Rb4OSe (P4/mmm, tetragonal)
functional: DFT (LDA)
remark: doubtful: the cell is unstable against strain in DFT
elastic constant C11: 32.05 GPa
elastic constant C12: 17.11 GPa
elastic constant C13: 14.22 GPa
elastic constant C33: 56.29 GPa
elastic constant C44: -1.27 GPa

Ca2BiSbO6 (R-3, rhombohedral)
functional: mBEEF
hole mass (harmonic mean over directions): 1.511 m_e

YScAlN3 (P3m1, trigonal), +2.4% [1-100] uniaxial strain
functional: rev-vdW-DF2
energy relative to the unstrained cell: 5.060 meV/atom
uniaxial stress, positive in tension: 5.808 GPa

ordered AlSb0.625As0.375 (R3, rhombohedral)
functional: DFT-r2SCAN
highest zone-centre vibration of the computed cell: 339.4 cm⁻¹
energy of mixing from AlAs and AlSb in the Pa-3 structure: 31.03 meV/atom

Sr2Ir (Fm-3m, cubic)
functional: DFT-r2SCAN
volume: 31.3 Å³/atom

ZrVAg (P4/nmm, tetragonal), at p = 2.5 GPa
functional: SG4
volume: 17.0 Å³/atom

TaMnIr2 (I-4m2)
functional: rMS-RPBEl
remark: not the ground state
density of states within about 0.2 eV of the Fermi level: 0.770 states/eV per atom
mean Fermi velocity: 2.753 10⁵ m/s
spin polarisation near the Fermi level: 32.81 %
largest spin moment on one atom: 2.925 μB

ScMo2Al4 (I4/mmm, tetragonal)
functional: SevenNet-0 (machine-learned potential)
lowest optical phonon at the zone centre (negative if imaginary): 73.07 cm⁻¹